We ran BEEF-vdW on Zr<sub>6</sub>Ta<sub>3</sub>Ir<sub>2</sub>Rh [Cmmm, no. 65] and found that its formation energy per atom is -0.4 eV/atom.
When ordered Hf<sub>0.5</sub>Zr<sub>0.5</sub>Cu<sub>2</sub> [F-43m, no. 216] is calculated with LDA (remark: doubtful: it includes the strain energy of another functional's geometry), the formation energy per atom is -0.1 eV/atom.
We ran GGA-PBEsol on KAlSi [P6<sub>3</sub>/mmc, no. 194] and found that its formation energy per atom is 0.0 eV/atom.
We ran BLYP on CaAu<sub>2</sub>Al [P6<sub>3</sub>/mmc, no. 194] and found that its formation energy per atom is -0.8 eV/atom.
When Ag<sub>2</sub>ZnSiSe<sub>3</sub>S [P1, no. 1] is calculated with HSE, the formation energy per atom is -0.5 eV/atom.
When Ag<sub>2</sub>Al<sub>2</sub>Se<sub>3</sub>S [C2, no. 5] is calculated with HSE, the formation energy per atom is -0.8 eV/atom.
When Ru<sub>2</sub>RhAl<sub>3</sub> [Cmmm, no. 65] is calculated with r²SCAN, the formation energy per atom is -0.9 eV/atom.
When BaSr<sub>2</sub>Te<sub>3</sub> [P-3m1, no. 164] is calculated with r²SCAN-L, the formation energy per atom is -2.0 eV/atom.
When Ga<sub>4</sub>NP<sub>2</sub>Bi [Pmm2, no. 25] is calculated with PET-OMat-S (machine-learned potential), the formation energy per atom is -0.1 eV/atom.
Experiment gives GeO2 (P3121) a formation enthalpy of -558.35 kJ/mol (hexagonal, 298 K). When alpha-quartz GeO<sub>2</sub> is calculated with r²SCAN, the formation energy per atom is -1.8 eV/atom.
We ran r²SCAN on TiTaMoAl [Pmmm] and found that its formation energy per atom is -0.2 eV/atom.
When CoRh<sub>7</sub> [Fm-3m, no. 225] is calculated with r²SCAN (remark: not the ground state), the formation energy per atom is 0.0 eV/atom.